Computed values

Task: estimate the PBEsol+D3(BJ) result for S2SeSn4Te5 (Pm).
Answer: electronic DOS in a window of about ±0.4 eV centered on the Fermi energy 0.481 states/eV per atom

Task: estimate the PBEsol result for the (11-20) facet of AsEuPZn2 (P3m1) (8.2-Å-thick slab).
Answer: work function φ 3.2 eV

Task: estimate the PBE result for the (110) surface of Hf2RuNi (Fm-3m) (6.8 Å film).
Answer: electronic DOS in a window of about ±0.2 eV centered on the Fermi energy 0.842 states/eV per atom

Q: What does r²SCAN give for a two-dimensional (2D) nanosheet of GaInSeTe (P3m1) (1 monolayer) (remark: doubtful)?
A: The ionisation energy is 6.2 eV.